Simulation summary

Crystal & Space group & System & Functional & Remark & Formation energy per atom [eV atom⁻¹] & experiment \\
\hline
CaAs & P-62m & - & PET-MAD-S 1.6 (machine-learned potential) & - & -1.27 & - \\
Cs3TcO4 & I-42m & - & LDA & doubtful: it includes the strain energy of another functional's geometry & -1.79 & - \\
wurtzite MgS & - & started as wurtzite & r2SCAN & - & -1.67 & MgS (Fm-3m): formation enthalpy = -347 kJ/mol (298 K) \\
Ti$_5$Co$_4$W & P4/mmm & - & WC & doubtful: it includes the strain energy of another functional's geometry & -0.33 & - \\